DFT results

We ran ωB97M(2)//PBE0-D3(BJ) on the gas-phase reaction As(OEt)3 + HF → AsF(OEt)2 + EtOH (remark: not checked against measurements) and found that its 298 K reaction enthalpy is -26.5 kJ/mol.

We ran ωB97M-V//ωB97X-D3(BJ) on the gas-phase silylation Cu(Me-amd) + SiH4 → Cu(SiH3) + HMe-amd (HMe-amd: N,N'-dimethylacetamidine, Me-amd: N,N'-dimethylacetamidinate) (remark: not checked against measurements) and found that its ΔH_r(T = 298 K) is -12.3 kJ/mol, its ΔG of reaction at 100 °C and 1 bar is -21.6 kJ/mol, its ΔG of reaction at 200 °C and 1 bar is -24.5 kJ/mol, its ΔG of reaction at 300 °C and 1 bar is -27.5 kJ/mol and its ΔG of reaction at 400 °C and 1 bar is -30.6 kJ/mol.

When the gas-phase reaction SiPh(OMe)3 + HF → SiPhF(OMe)2 + MeOH is calculated with PBE0-D3(BJ) (remark: not checked against measurements), the 298 K reaction enthalpy is -36.8 kJ/mol and the molar reaction entropy Δ_rS_m at 298 K and 1 bar is 29 J/(mol K).

We ran ωB97M(2)//PBE0-D3(BJ) on the gas-phase reaction SiMe2(NMe2)2 + HF → SiMeF(NMe2)2 + CH4 and found that its 298 K reaction enthalpy is -165.4 kJ/mol.

We ran r²SCAN-D4//PBE0-D3(BJ) on the gas-phase reaction Ni(dmap)2 + NH3 → Ni(NH2)(dmap) + Hdmap (dmap: 1-dimethylamino-2-propoxo) (remark: not checked against measurements; a ground state's spin is unsure) and found that its 298 K reaction enthalpy is 119.2 kJ/mol.

When the gas-phase insertion pathway from Al(CH3)2Cl + SiH2 to Al(SiH2Cl)(CH3)2 is calculated with PW6B95-D3(BJ)//ωB97X-D3(BJ), the ΔH_r(T = 298 K) is -150.6 kJ/mol.

When the gas-phase oxidative addition Pt(acac)2 + HCl → PtH(acac)2Cl (acac: acetylacetonate) is calculated with r²SCAN-D4//ωB97X-D3(BJ) (remark: the same calculation in ωB97M-V missed its lab check on transition metals' reaction enthalpies; a species has a lower, rearranged form), the ΔH_r(T = 298 K) is -10.2 kJ/mol.

When the gas-phase reaction CH2CHNCH2 → CH2CH + CH2N is calculated with PBE0-D3(BJ) (remark: not checked against measurements), the ΔH_r(T = 298 K) is 364.3 kJ/mol and the ΔrS at 298 K, 1 bar is 178 J/(mol K).